Simulation summary

surface reaction Al(C₂H₅)₃(ads) + IrCl(CO)₃(ads) → Al(C₂H₅)₃Cl(ads) + Ir(CO)₃(ads) on Al/Ir-terminated IrAl(110) / r2SCAN+rVV10//rev-vdW-DF2 (remark: the same calculation in rev-vdW-DF2 missed its lab check; a bond is so stretched that an adsorbate may be little more than its pieces; the barrier may be far too high, as the path may not begin at the reactant's lowest pose; no saddle was found on the path) / energy of the proposed path's top above the separately adsorbed reactants 0.36 eV
clean Ru(0001) surface, (1-ethyl-1,4-cyclohexadiene)(ethylbenzene)ruthenium adsorbed on a full inhibitor layer of ethanol (bound by EtOH → C2H5O* + ½ H2; 5.7 per nm²), 1.57 nm² of surface per supercell / transition-state theory on rev-vdW-DF2//r2SCAN+rVV10 (remark: not checked against measurements; with estimated vibrations) / log10 of the rate constant of molecular desorption in s⁻¹ (150 °C) 12.5
polar orthorhombic Hf₀.₅Zr₀.₅O₂ whose cation sites are 6.25% La and 3.12% Ti, with 1.56% of the O sites vacant to compensate, no applied stress, one SQS realization with cell contents Zr₁₅Hf₁₄La₂TiO₆₃ / r2SCAN+rVV10 / volume per cation site 34.04 Å³ / mean polar displacement of the anions from their fluorite sites 0.272 Å
Cr adatom on substrate-free graphene with a nanopore of four missing atoms (one C and its three nearest neighbours), at its landing site / r2SCAN+rVV10 (remark: this method missed its lab check) / distance from the sheet's mid-plane 0.00 Å
aqueous reaction in which water, with the aid of HF, breaks the Si-F bond on post-halogen-etch silicon (modeled as the cluster Si(SiH₃)₃-F), 3 added explicit waters, c(etchant) = 1 mol/L, direct no-adduct path instead of the lowest path located / r2SCAN-D4/SMD//B3LYP-D4 (remark: this method missed its lab check) / Gibbs energy barrier at 25 °C (largest rise from the reactants or any minimum reached first) 70.9 kJ/mol
the aqueous cleavage of the Si-O bond of SiF2-O in the ring SiF2O(SiH2O)2 (a cluster model of strained SiO2) by F⁻, 3 further explicit waters, etchant at 1 mol/L, associative path / DLPNO-CCSD(T)/CBS//B3LYP-D4 plus ωB97M-V/SMD solvation (remark: this method missed its lab check; the change with temperature is unreliable) / log10 of the Eyring rate per bond in s⁻¹ (80 °C, 1 mol/L of etchant) 3.6
Zn-doped monoclinic Hf₀.₅Zr₀.₅O₂ (P21/c) with Zn on 3.12% of cation sites and charge-compensating vacancies on 1.56% of O sites, in-plane cell vectors of the polar phase's (001) plane scaled by -2% biaxial strain, own orientation of lowest energy, one special quasi-random Zr₁₆Hf₁₅ZnO₆₃ cell / r2SCAN+rVV10 (remark: not checked against measurements) / shortest edge of the pseudocubic cell 4.937 Å / middle edge of the pseudocubic cell 5.138 Å / longest edge of the pseudocubic cell 5.354 Å
dissociation of CCl₂I⁻ into CClI and Cl⁻ in the gas phase / ωB97M-V//ωB97X-D3(BJ) (remark: not checked against measurements) / dissociation energy at 0 K 1.60 eV
RuAl (ruthenium aluminide) (Pm3̄m, cubic), (210) surface, unreconstructed stepped surface with (110) terraces, edge termination ranked second in stability by PBEsol at midpoint chemical potentials, minimum coordination number 8 (on Ru), Al-deficient by 0.5 atoms per period vs. bulk and terraces / r2SCAN+rVV10 on rescaled PBEsol geometries (remark: not checked against measurements; run without spin, though a magnetic state lies lower) / surface energy (chemical potentials midway between the pure elements' limits) 3.63 J/m2
In-Ga-Zn oxide (amorphous, 10:1:1 metal atomic ratio), O atom (bonded to 3 In; 3.98 Å from the defect) at an O vacancy (charge +2; the missing O was bonded to 4 In; nearest metals In at 2.1 Å, In at 2.3 Å, In at 2.7 Å, In at 2.9 Å and In at 3.2 Å) / r2SCAN (remark: not checked against measurements; a learned potential made the glass; without the cell's charged background, about 0.2 eV higher per unit of positive charge; with the core hole its sign may differ) / initial-state O 1s binding-energy shift (relative to its element's mean in the defect-free film) -0.06 eV / initial-state O 1s binding-energy shift (relative to the same atom without the defect) -0.04 eV
SH⁻ formation from gaseous CF₃SH by electron-induced ion-pair dissociation, leaving CF₃⁺, parent molecule: trifluoromethanethiol / B2GP-PLYP-D3(BJ)//ωB97X-D3(BJ) (remark: not checked against measurements) / thermochemical threshold energy at 0 K 10.04 eV
In-Ga-Zn oxide (amorphous, 1:3:2 metal atomic ratio), O atom (neighbours Ga at 1.85 Å (which has 4 O), Ga at 1.90 Å (4 O), Zn at 2.19 Å (5 O), Ga at 2.26 Å (5 O); 3.11 Å from the defect) at an O vacancy holding one H (charge -1; as H on metal; the missing O was bonded to 1 Ga and 3 Zn; nearest metals Ga at 1.6 Å, Zn at 1.6 Å, Ga at 2.0 Å, Ga at 3.2 Å and Ga at 3.3 Å) / HSE06 ΔSCF on r2SCAN geometries (remark: not checked against measurements; a learned potential made the glass; it may ionize in a larger cell; metals trap two of the electrons, and in HSE06 such forms are almost never as stable as charge +1; without the cell's charged background, about 0.2 eV higher per unit of positive charge) / core-level O 1s binding-energy shift (relative to its element's mean in the defect-free film) -0.05 eV